Calculated properties

Crystal	Case	Theory	Bader net atomic charge (NAC) of Co [e]	Total ligand charge by Bader partitioning [e]	Outward relaxation of the Co atom [Å]	Shortest cobalt–surface bond length [Å]	Number of surface atoms still bonded to the Co atom
CoCl2(10-14) slab	top Co atom (originally bonded to 5 Cl) carrying 1 py (py = pyridine), 1.49 nm² slab cell	r2SCAN+rVV10	1.25	0.11	0.34	2.38	5